First-principles data

GW (G₀W₀@PBE) gives Sn2Ge2SeTe3 (space group Pm) (+1% biaxial strain in the (001) plane, other dimensions held) a computed band gap of 0.7 eV.

r²SCAN+rVV10 gives Ga2SeS (space group P3m1) (at 4.5 GPa) a volume of 21 Å³/atom.

PBEsol predicts that NiPtFe6 (space group P4/mmm) (-2.25% (110) biaxial strain) has a volume of 12 Å³/atom.

HSE06 gives CrCsS2 (space group R-3m) a computed band gap of 2.2 eV.